Simulation summary

NaCrSe$_2$, (11-20)-oriented slab, ≈8-Å-thick layer, indices in the ordered crystal's lattice basis | GGA-PBE | magnetic moment 0.8 Bohr magnetons per atom
HfOS (space group P213) | GGA-PBEsol | mean atomic volume 15 Å3/atom